{"compound": "adsorbed MoO₃ on the (111) surface of molybdenum", "system": "slab cell with a surface area of 1.2 nm²", "method": "r2SCAN+rVV10//rev-vdW-DF2", "remark": "not checked against measurements; at best metastable in rev-vdW-DF2", "mean adsorption energy per adsorbate (negative if bound) (5.0 per nm²) [eV]": -6.75}
{"compound": "Co(Me-amd)2 adsorbed on Co/Si-terminated CoSi(100) precovered with 20.5 Co per nm²", "system": "1.56 nm² cell, Me-amd: N,N'-dimethylacetamidinate", "method": "RPBE//rev-vdW-DF2", "remark": "the same calculation in rev-vdW-DF2 missed its lab check on clean surfaces; may include the slab's own magnetism", "adsorption energy (negative if bound) [eV]": -2.67, "change in adsorption energy from the clean surface (positive if weaker) [eV]": -0.24}
{"compound": "amorphous InGaZnO₄ quenched at 3 K/ps", "system": "O atom (bonded to 2 In and 2 Zn; to 2 In and 1 Zn without the defect; 2.98 Å from the defect) at an O vacancy with one H 3.7 Å away (charge -1; as H on metal; the missing O was bonded to 1 In, 1 Ga and 2 Zn; the metals nearest to the vacant site are Ga at 1.2 Å, Ga at 1.7 Å, Ga at 2.8 Å, Zn at 3.0 Å and In at 3.3 Å)", "method": "HSE06 on r2SCAN geometries", "remark": "such values missed their lab check; a learned potential made the glass; it may ionize in a larger cell; metals trap two of the electrons, and in HSE06 such forms are almost never as stable as charge +1", "quadrupole coupling C_Q of ¹⁷O [MHz]": 2.88}
{"compound": "amorphous InGaO_x (In/Ga = 1/1)", "system": "O atom (bonded to 2 In and 1 Ga at 1.90 to 2.12 Å), undefected host, quenched structure no. 6", "method": "r2SCAN with semicore states", "remark": "such values missed their lab check; a learned potential made the glass", "quadrupole coupling C_Q of ¹⁷O [MHz]": 4.81}
{"compound": "lone W adatom on the Mg-alloyed Ru(0001) surface, with Mg in 25% of top-layer sites", "method": "PBEsol", "remark": "the same calculation in r2SCAN+rVV10 missed its lab check on metal adatoms; the added element's arrangement is assumed", "adsorption energy from the free atom (negative if bound) [eV]": -8.080}
{"compound": "P segregated to the Σ3 (112)[11̄0] coherent twin STGB in body-centred cubic W", "system": "segregant areal density 1.36 nm^-2", "method": "RPBE", "remark": "the same calculation in r2SCAN missed its lab check", "segregation energy from its most stable site in bulk W (negative if bound) (most stable site) [eV]": -0.61}
{"compound": "HfO₂(001) (monoclinic, clean surface)", "system": "N atom (in C4H13N2Si; bonded to 2 C and Si) of reacted SiH(NMe2)3 (split into C4H13N2Si (on Hf and O) and C2H6N (on Hf)), adsorption density 0.95 nm⁻²", "method": "PBEsol ΔSCF on r2SCAN+rVV10 geometries", "remark": "not checked against measurements; the surface is metastable, as it has a lower form; other products may be lower", "core-level N 1s binding-energy shift (relative to N bonded to 2 C and Si in gaseous SiH(NMe2)3) [eV]": 0.29}
{"compound": "Si₂N₂O in non-crystalline form", "system": "reaction Si-N + CH3OH → Si-OCH3 + H-N of one molecule with one Si-N bond, reaction at one 1.74 Å bond selected for a low product state, where the attacked Si has 1 O and 3 N ligands and the departing N binds 3 Si at 115° and 121° to that bond", "method": "r2SCAN+rVV10", "remark": "this method missed its lab check on reaction energies; a learned potential made the glass; the attacked bond doesn't fully break", "reaction energy (from the free gas and the empty glass, negative if favourable) [eV]": -0.87}
{"compound": "orthorhombic PbZrO₃", "space_group": "Pbam", "system": "germanium on the zirconium site (Ge_Zr)", "method": "HSE06", "remark": "the carriers may be the host's own; a charge may not be stable; the host's gap is unsure", "transition level above valence band (+3/0) [eV]": 0.48, "transition level below conduction band (+3/0) [eV]": 3.45}
{"compound": "tetragonal rutile SnO₂", "system": "osmium on the tin site (Os_Sn), energetically preferred configuration in each charge state", "method": "HSE06", "remark": "not checked against measurements", "transition level above valence band (+1/0) [eV]": 2.17, "pressure coefficient of the transition level's height above the valence band (+1/0) [meV/GPa]": 6, "pressure coefficient of the transition level's depth below the conduction band (+1/0) [meV/GPa]": 49}
{"compound": "perovskite BaTiO3 with 4 Nd for Ba and 4 Al for Ti in 8 formula units", "system": "one quasi-random cell, stress-free, space group Cc", "method": "DD-PBE0 on r2SCAN+rVV10 geometries", "remark": "not checked against measurements; 4f levels left out", "calculated band gap [eV]": 4.0}
{"compound": "the fourth transition state in the aqueous cleavage of the Si-O bond of Si(CH3)2(OH)-OH (a cluster model of a low-k organosilicate) by water", "system": "3 further explicit waters, in pure water, associative path; at this point: Si-O breaks and 3 H transfers", "method": "ωB97M-V/SMD//B3LYP-D4", "Si-O Wiberg bond order (bond to the leaving group)": 0.48, "intrinsic atomic orbital charge on the central Si [e]": 1.66, "intrinsic atomic orbital charge on the leaving O [e]": -0.88}
{"compound": "β-Si₃N₄(0001) surface with 6.0 NH₂/nm² and 6.0 NH/nm²", "system": "reaction Ta-N-H* + Si2Cl6 → Ta-N-Si(SiCl3)Cl2* + HCl (next cycle's ligand exchange; following N-H* + TaCl5 → N-TaCl4* + HCl and then N-TaCl4* + NH3 → N-TaCl3(NH2)* + HCl and then N-TaCl3(NH2)* + NH3 → N-TaCl2(NH2)2* + HCl and then N-TaCl2(NH2)2* + NH3 → N-TaCl(NH2)3* + HCl and then N-TaCl(NH2)3* + NH3 → N-Ta(NH2)4* + HCl; the grafted Ta is bonded to one NH of the surface; SiCl3 = trichlorosilyl), A_cell = 1.50 nm²", "method": "rev-vdW-DF2//r2SCAN+rVV10", "remark": "not checked against measurements; other bonds change too", "reaction energy (from the separated reactants to the separated products) [eV]": -0.35, "reaction energy (from the separated reactants to the adsorbed products, before desorption) [eV]": -1.38, "desorption energy of the gaseous product [eV]": 1.02}
{"compound": "silicon-doped Hf₀.₂₅Zr₀.₇₅O₂, monoclinic P21/c polymorph, 3.12% cation-site doping", "system": "stress-free, Zr₂₄Hf₇SiO₆₄ SQS supercell, one configuration", "method": "HSE06 on r2SCAN+rVV10 geometries", "remark": "not checked against measurements", "highest filled level relative to the polar Pca21 phase's (aligned at the anions) [eV]": 0.06, "lowest empty level relative to the polar Pca21 phase's (aligned at the anions) [eV]": -0.23}
{"compound": "the reaction Al(N(CH3)2)3* → Al(N(CH3)2)2* + N(CH3)2* on Al-terminated θ-CuAl2(001) precovered with 8.2 Cl per nm²", "system": "1.83 nm² cell", "method": "harmonic transition-state theory on RPBE//rev-vdW-DF2", "remark": "the surface itself rearranges; the layer rearranges into a higher form than its reference, and a lower one may exist; getting through the layer probably has a higher barrier; only an estimate, as no saddle converged; may be too fast, as any rise to the separated fragments isn't counted", "log10 of the reaction probability per collision from the gas (300 °C, if the layer doesn't block it)": -40.8}
{"compound": "bare p(2x2) Si(100) slab with buckled Si–Si dimers", "system": "band of the symmetric N-C stretch of CH3 bonded to N (the lower in wavenumber of 2 such; one mode per cell) at the reacting site after the step HfCp(NMe2)3 → Hf(C5H5)(NMe2)2* + NMe2*, 1.2 nm² per periodic cell", "method": "PBEsol", "remark": "the product may have lower forms", "harmonic wavenumber [cm-1]": 915}
{"compound": "GaAs", "system": "vacancy–tellurium defect pair (V_As–Te_As), total magnetization (μB): 0 for q = +2, 1 for q = +1", "method": "HSE06", "remark": "one charge is never the lowest (negative U)", "mass-weighted displacement ΔQ between the charge states (+2/+1) [amu^½ Å]": 6.03, "largest displacement of an atom between the charge states (+2/+1) [Å]": 0.63}
{"compound": "a-In–Ga–Zn–O with cation ratio In:Ga:Zn = 3:1:1", "system": "O atom (neighbours In at 2.04 Å (which has 4 O), In at 2.12 Å (5 O), In at 2.15 Å (5 O); 2.58 Å from the defect) at an O vacancy (charge +2; the missing O was bonded to 3 In; nearest metals In at 2.4 Å, In at 2.5 Å, In at 3.0 Å, Zn at 3.1 Å and In at 3.2 Å)", "method": "HSE06 on r2SCAN geometries", "remark": "such values missed their lab check; a learned potential made the glass", "quadrupole coupling C_Q of ¹⁷O [MHz]": 5.78, "field-gradient asymmetry η": 0.10}
{"compound": "a-In–Ga–Zn–O with cation ratio In:Ga:Zn = 2:3:1", "system": "O atom (bonded to 2 In and 1 Ga; 2.24 Å from the defect) at an O vacancy (charge +2; the missing O was bonded to 1 In and 2 Ga; nearest metals Ga at 1.9 Å, In at 2.0 Å, Ga at 2.2 Å, In at 2.9 Å and Ga at 3.6 Å)", "method": "r2SCAN", "remark": "such values missed their lab check; a learned potential made the glass; includes a lasting rearrangement of the glass", "quadrupole coupling C_Q of ¹⁷O [MHz]": 6.58, "field-gradient asymmetry η": 0.17}
{"compound": "amorphous InGaO_x (In/Ga = 2/1)", "system": "In atom (bonded to 5 O; 2.54 Å from the defect) at interstitial H (charge -1; as a hydroxyl; nearest metals Ga at 2.4 Å, In at 2.5 Å, In at 2.7 Å, In at 2.7 Å and In at 2.8 Å)", "method": "r2SCAN", "remark": "such values missed their lab check, which had only other elements; a learned potential made the glass; metals trap two of the electrons, and in HSE06 such forms are almost never as stable as charge +1", "quadrupole coupling C_Q of ¹¹⁵In [MHz]": -147, "field-gradient asymmetry η": 0.63}
{"compound": "a bilayer of GaSe-type GaInTe2 (Te-In-Ga-Te from the bottom) on GaSe-type GaInTe2 (Te-Ga-In-Te from the bottom) midway between AbbA BaaB and AbbA CbbC stacking", "system": "sites lettered from the bottom, anions in capitals", "method": "rev-vdW-DF2", "remark": "not checked against measurements; sensitive to the choice of valence shells", "energy relative to AbbA BaaB stacking [meV per unit cell]": 19.75, "interlayer spacing between the facing atomic planes [Å]": 3.449}
{"compound": "a-In–Ga–Zn–O with cation ratio In:Ga:Zn = 3:2:1", "system": "O atom (neighbours Zn at 1.86 Å (which has 4 O), In at 2.07 Å (5 O), In at 2.09 Å (5 O); 1.98 Å from the defect) at an O vacancy (charge +2; the missing O was bonded to 2 In, 1 Ga and 1 Zn; nearest metals In at 2.5 Å, Zn at 2.5 Å, In at 2.6 Å, Ga at 3.1 Å and Ga at 3.1 Å), spectral broadening 1 eV, measured ZnO peak used as the energy calibration standard", "method": "LAK with a full core hole on r2SCAN geometries", "remark": "not checked against measurements; a learned potential made the glass", "peak cross-section of the O K-edge absorption (1st of 3 peaks) [Mb]": 1.15, "peak cross-section of the O K-edge absorption (2nd of 3 peaks) [Mb]": 0.92, "peak cross-section of the O K-edge absorption (3rd of 3 peaks) [Mb]": 0.33}
{"compound": "Pb monomer on Cu(111)", "method": "transition-state theory on PBEsol with r2SCAN+rVV10's prefactor", "remark": "the same calculation in r2SCAN+rVV10 missed its lab check on barriers; only a scale, as the barrier is under 3 kT", "rate per path of hopping in the easiest direction (25 °C) [s⁻¹]": 1.5e+11, "rate per path of hopping in the easiest direction (100 °C) [s⁻¹]": 2.1e+11, "rate per path of hopping in the easiest direction (250 °C) [s⁻¹]": 3e+11, "rate per path of hopping in the easiest direction (400 °C) [s⁻¹]": 3.7e+11}
{"compound": "AlSb", "system": "tantalum on the aluminum site (Ta_Al), defect conc. 1E20/cm³, zero charge, 2 unpaired e⁻", "method": "PBEsol (partly with r2SCAN force constants) + T-matrix and Boltzmann transport", "remark": "the same calculation in r2SCAN missed its lab check; leaves out scattering by the defect's spin or reorientation", "mean phonon-defect scattering rate from the mass change alone (0.5 THz) [ns⁻¹]": 0.16, "mean phonon-defect scattering rate from the mass change alone (1 THz) [ns⁻¹]": 7.5, "mean phonon-defect scattering rate from the mass change alone (1.5 THz) [ns⁻¹]": 70, "mean phonon-defect scattering rate from the mass change alone (2 THz) [ns⁻¹]": 26, "mean phonon-defect scattering rate from the mass change alone (3 THz) [ns⁻¹]": 8.1}